DFT results

crystal	space group	system	method	remark	result	expt.
ordered Mg0.5Zn0.5Te(110) surface	Pmc21	film 7.8 angstroms in thickness	GGA-PBE	-	average distance from each atom to its closest neighbor 2.650 Å; extent of the slab's atomic coordinates along the surface normal 5.691 Å; shortest interatomic contact 2.556 Å	-
ordered TiPt3Si3.75Ge0.25	Cm	-	GGA-PBE	-	density of states N(E) averaged over approximately EF ± 0.4 eV 0.505 states/eV per atom	-
In6Se5S	Cm	-	r2SCAN+D3(BJ)	-	electron effective mass m* 0.13 m_0	-
TiNbO4	Cmmm	(010) surface, 6.8 Å film	r²SCAN	doubtful: it includes the strain energy of another functional's geometry	specific surface energy 0.7 J/m2	-
Cu2InAlO4	C2/m	(010) surface, 6.1 Å film	GGA-PBEsol	-	specific surface energy 0.9 J/m2	-
B-niobium(V) oxide	C2/c	-	r²SCAN	doubtful: it includes the strain energy of another functional's geometry	ΔEf -2.9 eV atom⁻¹	Nb2O5 (phase not stated): formation enthalpy = -1901 kJ/mol (298 K)
rubidium graphite	P6/mmm	-	PET-MAD-S 1.6 (machine-learned potential)	-	cell volume per atom 13 Å³ per atom	-
NbW2Mo	C2/m	neutral W vacancy, 32-atom cell, from the pure elements	PET-MAD-S 1.6 (machine-learned potential)	-	E_f 3.4 eV	-
Ga5AlPN2As3	Pm	-	SCAN	-	theoretical band-gap energy 0.0 eV	-
Ti2PBr(11-20) surface	P-6m2	film 6.7 angstroms in thickness	vdW-DF2	doubtful: it includes the strain energy of another functional's geometry	specific surface energy 0.9 J/m2	-
Cs3HF2(001) surface	Immm	film 12.8 angstroms in thickness	DFT-LDA	doubtful	theoretical minimum vertical band gap 3.278 eV	-
CdMgTe2	P3m1	(11-20) surface, 9.3 Å film	GGA-PBEsol	-	E_vac − E_VBM 5.7 eV	-